First-principles data

Compound	Symmetry	Case	Theory	Lowest optical phonon frequency at Γ (imaginary shown as negative) [cm^-1]	ε∞ (isotropic average)	Long-wavelength refractive index n∞ averaged over polarisation directions
In2GaAlP4	Cm	-2% biaxial strain in the (001) plane	r2SCAN meta-GGA	56.24	8.890	2.982